First-principles data

Crystal  Symmetry  Case  Functional  Remark  Result
ordered Mg0.75Hg0.25S  P-43m  -  r2SCAN  without LO-TO splitting  ω_max(Γ) 348 cm-1
Sc2AsN  P4/mmm  -  PET-OMat-S (machine-learned potential)  -  minimum optical phonon frequency ω_min at the Γ point (imaginary modes negative) -237.9 cm-1
Pt5AgY2P2  I4mm  -  PBEsol  -  longitudinal wave velocity of the polycrystalline aggregate 4.528 km s⁻¹; speed of sound (shear waves, polycrystal) 2.277 km s⁻¹; θ_D from the mean sound velocity 294.4 K
ZnInYLa  F-43m  -  PBEsol+SOC  -  DOS within ~0.2 eV of E_F 0.919 states/eV per atom; mean carrier speed at the Fermi energy 2.492 10⁵ m/s; polycrystalline shear modulus in the Voigt-Reuss-Hill approximation 27.88 GPa; isotropic Young's modulus in the Voigt–Reuss–Hill (VRH) scheme 72.29 GPa; elastic stiffness constant C11 78.95 GPa; elastic stiffness constant C12 49.37 GPa
BiSc4Sb3Te4  I4mm  fixed Sc4BiSb3Se4 cell  HISS  -  calculated band-gap energy 0.00 eV
GaZnPdCa  R3m  -  r2SCAN  -  ΔE_f -0.57 eV atom⁻¹
MoV4  R-3m  at 4 gigapascals  r2SCAN+SOC  -  mean atomic volume 13.4 Å³ per atom
Co2Fe3Zr  Imm2  -  PBEsol  -  mean atomic volume 12.5 Å³ per atom